Computed values

| crystal | system | method | remark | result |
|---|---|---|---|---|
| H3PO4-mediated water attack that cleaves the Si–O bond of Si(CH3)(OH)2-OSiH3 (a molecular model of a low-κ organosilicate) in aqueous solution | 3 additional explicit water molecules, 1 M etchant, direct pathway without an adduct, not the lowest path found | ωB97M-V/SMD//B3LYP-D4 | this method missed its lab check | Gibbs free energy barrier at 25 °C (largest rise from the reactants or any preceding minimum) 102.2 kJ/mol |
| the reaction cyclo[CH(Si)CHCHCHCH]* → (Cp)* + Si* on Sc/Si-terminated ScSi(010) (axes c < a < b) | - | rev-vdW-DF2 | this method missed its lab check; the saddle has no imaginary mode on a rigid slab | transition-state energy relative to the adsorbed reactant 0.19 eV |
| Si | Sb–vacancy pair (E center) (Sb_Si–Vac_Si), spin state with total moment 0 μB for defect charge +1 and 1 μB for defect charge 0 | HISS | the spin is unsure; other motions may carry the capture; such barriers missed their lab check, and real ones can be far lower | nonradiative electron capture barrier in the Marcus approximation, charge state +1 before capture 1.42 eV |
| amorphous 1:1:2 indium-gallium-zinc oxide | 18 Ga atoms, pristine, quenched model 1 | r²SCAN | not checked against measurements; a learned potential made the glass | site-to-site standard deviation of the initial-state gallium 1s core-level shift 0.23 eV; lowest Ga 1s core-electron binding energy (CEBE) shift from the site average in the initial-state picture -0.34 eV; maximum initial-state Ga 1s binding-energy shift relative to the mean over these atoms 0.62 eV |
| one added water molecule (whole or as two hydroxyls) in amorphous In-Ga-Zn oxide (In:Ga:Zn = 1:3:2) | - | HSE | a learned potential made the glass; not checked against measurements, and a related check on crystals missed | standard deviation over sites beside voids of the energy as two hydroxyls less that as the whole molecule 0.42 eV |
| lone H adatom on the bare (001) facet of tetragonal W2N (isotypic with β-Mo2N) | - | RPBE | not checked against measurements; the surface is metastable, as it has a lower form | atomic adsorption energy with respect to the isolated atom (negative means binding) -2.829 eV |
| initially bare Al(110), after adsorbing 13.3 Cl per nm² | 0.90 nm² cell | r²SCAN+rVV10 | a rebuilt layer, which a real surface needn't reach | mean net atomic charge (Bader) of added Cl with 1 Al neighbors -0.81 e; d_Cl-Al (avg.), added Cl bound to 1 Al 2.086 Å |
| N dangling bond bonded to three Ga in the Al2O3/GaN(0001) interfacial region | 1.0 Å into the GaN from interface 2, the N face, (000-1), of GaN against Al2O3, total charge +1, reaction: among the atoms of N-H + H on an anion, a step that breaks N-H, O-H, Al-O, Al-O and Al-O and forms N-H, O-Al and O-H | HISS | one path at one site in one model; the reactants have a lower arrangement; not checked against measurements | reaction energy (negative = exothermic) -0.79 eV |
| system of two uncharged Hf atoms in free space | lowest electronic state found, relative to the separated-atom limit | scalar-relativistic r²SCAN | not checked against measurements | interatomic potential at 0.9 Å 429.5 eV; interatomic potential at 1 Å 254.0 eV |
| the gas-phase reaction LiCp + H2O → Li(OH) + CpH | - | ωB97M(2)//PBE0-D3(BJ) | not checked against measurements | enthalpy change of the reaction at 298 K 84.5 kJ/mol |
| Co at the Σ7 (321)[-111] symmetric tilt grain boundary in fcc Rh | substituting for Rh, 1.23 solute atoms per nm² | PBEsol + Landauer transport | the same calculation in r2SCAN missed its lab check on pure metals' clean boundaries; what a magnetic solute adds depends strongly on the functional; may not be converged | increase in resistance-area product over the clean boundary -0.002 fΩ m²; Sharvin-corrected specific resistance 0.505 fΩ m²; average reflection probability R 53.7 %; Landauer conductance per unit area 1.063 ×10¹⁵ S/m² |
| amorphous 2:1:3 indium-gallium-zinc oxide | Zn atom (neighbours O at 1.89, 1.96 and 2.16 Å; H at 1.69 Å; nearest metal Ga at 2.64 Å; 1.69 Å from the defect) at an O vacancy holding one H (charge 0; as H on metal; the missing O was bonded to 2 In, 1 Ga and 1 Zn; nearest metals Zn at 2.1 Å, In at 2.2 Å, In at 2.2 Å, Ga at 2.2 Å and Zn at 3.4 Å) | r²SCAN | not checked against measurements; a learned potential made the glass; the isotropic part lacks core polarization; this form is never the stable one in HSE06 | A_iso(⁶⁷Zn) 41.9 MHz; ⁶⁷Zn hyperfine tensor eigenvalue closest to zero 37.8 MHz; ⁶⁷Zn HFC tensor principal value of intermediate magnitude 39.4 MHz; principal value of A(⁶⁷Zn) with the largest magnitude 48.6 MHz |
| layered hexagonal (held flat) GaN with Ca on 25% of the cation sites and Ti on 25% of the cation sites | stress-free, one quasi-random Ga24Ca12Ti12N48 cell | HSE06 on r²SCAN+rVV10 geometries | this method missed its lab check | computed energy gap (counting any defect levels) 1.91 eV |
| the gas-phase ion-pair formation e⁻ + InF3(CO) → InF2(CO)⁺ + F⁻ + e⁻ | - | CCSD(T)//ωB97X-D3(BJ) | not checked against measurements | thermodynamic energy threshold E_thr at 0 K 9.58 eV |
| AsH3 adsorbed on bare bixbyite Y2O3(111) | coverage 0.52 per nm², reacted: split into AsH2 (on Y) and H (on O), 1 As-H bond opened | rev-vdW-DF2//r²SCAN+rVV10 | not checked against measurements; other products may be lower | energy change on reactive adsorption of the gas-phase molecule (negative if exothermic) -1.57 eV |
| step with initial state CO* and final state C* + O* on Ru (10-11) | - | rev-vdW-DF2 | this method missed its lab check | transition-state energy relative to the adsorbed reactant 1.51 eV; apparent activation energy relative to the gas-phase reactant -0.68 eV |